Computed values

- Cu₄NiSe₄ [I4̄2m]: r2SCAN shear modulus 23 GPa, Young's modulus 61 GPa
- Nb3Cr3C [Fd-3m], (110) surface, no spin: r2SCAN surface energy 3.08 J/m²
- HgO₄Y₂ [C2/m]: HSE06 calculated least direct gap 3.82 eV
- Al₂Ga₄O₉ [P1̄]: DD-RSH-CAM with spin-orbit coupling calculated excess of the least direct gap over the band gap by DD-RSH-CAM 0.03 eV